Simulation summary

* Ir1 Si1 (space group Pnma, orthorhombic), dissolved Mo, Δμ_i ≤ 0 and vacancy E_f ≥ 0 as the only bounds on the rich limits, no limits from other compounds: RPBE on r2SCAN geometries (remark: the same calculation in r2SCAN missed its lab check; this route is in doubt) equilibrium E_a for Ir-vacancy-assisted diffusion from the ground-state site, Ir-rich 4.44 eV, activation energy for Ir-vacancy-mediated diffusion at equilibrium under Si-rich conditions, referenced to the most stable site 2.78 eV